Computed values

1. K6NbAs3O (P213), neutral As vacancy, As-rich: r2SCAN+rVV10 unrelaxed defect formation energy 3.94 eV, ΔM_tot 1 μ_B
2. CaGeO₃ perovskite (Pnma), vacant O site, Wyckoff 8d, x = 0.21, y = 0.54, z = 0.71: r2SCAN with HSE06 band edges zero-phonon energy for hole capture at a centre of charge +1 3.06 eV, relaxation energy for hole capture in charge state +1 1.13 eV, mean phonon energy Eph for capture of a hole by the +1 charge state 58 meV, lower limit on the Huang–Rhys factor for hole capture by a center of charge +1 19.5, classical barrier for nonradiative hole capture in charge state +1 0.83 eV, luminescence peak if a centre of charge +1 captures a hole radiatively 1.93 eV
3. KPO₂NH (R3̄), (101̄1) slab, top layer O (out of O₂N), then H, PNH, ON (out of O₂N) and O, from the bulk band edges: r2SCAN EA 1.75 eV
4. CoNiAl₂ (P4/mmm), (001) slab, top layer Al, then Co: r2SCAN electron work function 3.51 eV